Calculated properties

## RuNiAl$_2$ (110) (P4/mmm), slab thickness = 6.3 Å
PBE results
work function: 4.76 eV

## Nb3VN4 (P-6m2), C substituting for N (next to 6 Nb), 25% C
LAK results
density of states within about 0.4 eV of the Fermi level: 0.326 states/eV per atom

## SnGeO$_4$ (I4$_1$md)
MS2 results
remark: doubtful: it includes the strain energy of another functional's geometry
formation energy: -1.71 eV per atom

## zirconium nitride (10-10) (P6$_3$/mmc), slab thickness = 11.0 Å
r²SCAN results
remark: doubtful: it includes the strain energy of another functional's geometry
surface energy: 1.71 J/m²

## Ba$_2$BiTaO$_6$ (010) (C2/m), slab thickness = 6.0 Å
SevenNet-l3i5 (machine-learned potential) results
surface energy: 0.45 J/m²

## Ga$_2$TeSe (P3m1), nanosheet, 1-layer
r2SCAN+D3(BJ) results
remark: doubtful
electron affinity: 4.02 eV

## TiSi$_2$O$_6$ (C2)
TPSS results
remark: doubtful: it includes the strain energy of another functional's geometry
formation energy: -2.89 eV per atom

## BiSbS3 (C2/m), sheet, 2 layers
r2SCAN+rVV10 results
electron affinity: 5.16 eV

## PtCuAl$_4$ (11-20) (R-3m), slab thickness = 6.2 Å
PBEsol results
work function: 4.56 eV

## BaCa$_2$Sb$_2$ (11-20) (P-3m1), slab thickness = 7.6 Å
HSE06@PBE results
calculated band gap: 1.49 eV

## InGa5As6 (Cm), (010) surface, 18.6 Å film
LDA results
ionization energy: 5.08 eV

## NiAg$_3$, thin (111)-oriented layer, thickness ≈ 9 Å, Pt substituted for the outermost Ag
PBEsol results
density of states within about 0.2 eV of the Fermi level: 1.207 states/eV per atom
spin polarisation near the Fermi level: -60.58 %
largest spin moment on one atom: 0.603 μB

## BiSbSeTe2, neutral Sb vacancy in a sheet, 35-atom cell
HSE06 results
calculated widest gap near the Fermi level: 1.122 eV
calculated gap between filled and empty levels: 0.191 eV
largest spin moment on one atom: 0.182 μB

## β-Ge3N4 (P63/m), (0001) surface, 7.8 Å film
PBE results
surface energy: 1.94 J/m²

## marcasite-type osmium diantimonide
HSE06 results
calculated band gap: 0.85 eV
measured: band gap 0.2 eV

## CaCo2P2 (I4/mmm), (100) surface, 7.7 Å film
PET-OMat-S (machine-learned potential) results
surface energy: 1.13 J/m²